Calculated properties

r²SCAN gives the S_C–Mg_C center in diamond (carbon) (minimum-energy configuration at every charge state) a transition level above valence band (+1/0) of 0.70 eV, a pressure coefficient of the transition level's height above the valence band (+1/0) of 4 meV/GPa and a pressure coefficient of the transition level's depth below the conduction band (+1/0) of 1 meV/GPa. HSE06 predicts that Zn on Si's site next to interstitial Cr in diamond cubic Si (Fd-3m) (charge +1, spin 3/2, about C3v symmetry, nucleus: Cr with 1 Zn at 2.45 Å and 9 Si at 2.57 to 2.87 Å, part of the defect and with the most spin) (remark: transition-metal guests' couplings missed their lab check; may be spin-contaminated; the orbital term is left out, and may be large) has an isotropic ⁵³Cr hyperfine coupling a of 17.5 MHz and an axial ⁵³Cr hyperfine coupling b (A∥ = a + 2b) of 1.52 MHz. PBEsol on r²SCAN+rVV10 geometries predicts that a zero-bias junction of FE HfO2(001) (Pca2_1) with Ti-terminated TiN(111) on both sides (8 cation planes thick, rock-salt TiN strained to fit the film, abrupt single-domain model, polarization counted from cubic fluorite, with 1 O added for each outermost cation at its top interface) (remark: not checked against measurements) has a difference between the polarities in the two interfaces' mean electron barrier (polarized up minus down) of -0.40 eV and an energy difference between the polarities (polarized up minus down) of -0.44 J/m². r²SCAN on r²SCAN+rVV10 geometries predicts that a surface Co atom (bonded to 9 Co, and to Cl of the adsorbate; 0.1 Å above the adsorbate-free surface's top heavy atom; one of 4 alike) beside intact adsorbed HfCp2Cl2 on Co(0001) (clean surface) (areal coverage of 1.19 per square nanometer) has a Bader charge of Co (ground state) of 0.07 e, a Bader charge of Co (with the core hole, counting its charge) of -0.03 e, a local spin moment of Co (ground state) of 1.85 μB and a local spin moment of Co (with the core hole) of 0.51 μB. DD-PBE0 on HSE06 geometries gives Ta on Hf's site next to Zr on Hf's site in monoclinic HfO2 (P21/c) (charge -1, spin 1, about C1 symmetry, nucleus: O with 2 Hf at 2.00 to 2.08 Å and 1 Ta at 2.12 Å, 2.12 Å from the atom with the most spin) an isotropic ¹⁷O hyperfine coupling a of 3.26 MHz, an axial ¹⁷O hyperfine coupling b (A∥ = a + 2b) of -1.71 MHz, a quadrupole coupling eQVzz/h of ¹⁷O of -1.62 MHz and a net spin on the atom (in its Voronoi cell) of 0.081 electrons. r²SCAN gives O diffusion along the Σ9 (114)[1-10] symmetric tilt grain boundary in fcc Au (remark: this method missed its lab check) an activation energy including any defect formation (along [1-10]) of 0.26 eV, an activation energy including any defect formation (along [22-1]) of 0.74 eV, an activation energy in the easiest direction minus the bulk's of -0.30 eV and an activation energy in the easiest direction minus the bulk's, plus the segregation energy of -0.74 eV. r²SCAN molecular dynamics gives one impact of a neutral 25 eV Ne atom on bare (110) face of Mo (arriving at 90° to the surface plane, directed at a point 0.1 Å from the highest molybdenum atom, line of approach 0.10 Å from top Mo and 1.47 Å from Mo 2.1 Å down from the top, target at 0 K, depths beneath the host's outermost atom, negative toward the vacuum) (remark: one trajectory, not a mean) a depth of the projectile (at 28.7 fs) of -2.03 Å, a depth of the projectile (at 34.7 fs) of -2.67 Å and a depth of the projectile (at 40.8 fs) of -3.31 Å. HISS + one-dimensional multiphonon theory with HSE06 coupling gives the V_Ga–In_Ga center in gallium(III) nitride (spin-polarized, total moment 2 μB at charge state -1 and 1 μB at charge state -2, not the lowest-energy structure but a metastable one at charge state -2) (remark: from an extrapolated curve; other routes probably dominate; such values missed their lab check badly, and real capture can be far faster) a direct multiphonon capture cross-section at 300 K (electron capture at charge -1) of 7.8e-23 cm² and a direct multiphonon capture cross-section at 300 K (hole capture at charge -2) of 1.5e-21 cm². rev-vdW-DF2 predicts that SiH3 adsorbed on Ru/Si-terminated CsCl-type RuSi(110) precovered with 3.1 PF3 per nm² (0.97 nm² cell) has a net Bader charge on the adsorbate of 0.13 e, a work function change on adsorption of -0.08 eV and a highest harmonic wavenumber of the adsorbate of 2129 cm-1. r²SCAN+rVV10//rev-vdW-DF2 gives the reaction SiBr2Cl2* → SiBr2Cl* + Cl* on Sc/Si-terminated ScSi(010) (axes c < a < b) (remark: the same calculation in rev-vdW-DF2 missed its lab check; it probably has a faster way to split; only an estimate, as no saddle converged; a reactant or product has no intact minimum) an energy of the transition state relative to the gas-phase reactant of -0.45 eV. rev-vdW-DF2//r²SCAN+rVV10 predicts that a neutral Te atom on Si's site in clean 2-layer Ge/Si(001)-2×1 (surface cell area 2.36 nm²) (remark: r2SCAN+rVV10 missed its lab check; includes a rearrangement of the surface; may include the trapping of the dopant's carrier) has a segregation energy from the ninth atomic layer to the third atomic layer (under a dimer row) (negative if favourable) of -1.29 eV. HSE06 on r²SCAN geometries gives an O atom (bonded to 3 Ga and 1 Zn; 3.95 Å from the defect) at an O vacancy with one H 3.1 Å away (charge -1; as H on metal; the missing O was bonded to 3 Ga; the metals nearest to the vacant site are Ga at 1.6 Å, Ga at 2.3 Å, Ga at 2.6 Å, Ga at 3.0 Å and Zn at 3.2 Å) in amorphous In-Ga-Zn-O (In:Ga:Zn = 1:4:1) (remark: such values missed their lab check; a learned potential made the glass; it may ionize in a larger cell; metals trap two of the electrons, and in HSE06 such forms are almost never as stable as charge +1; includes a lasting rearrangement of the glass) a quadrupole coupling C_Q of ¹⁷O of 2.18 MHz.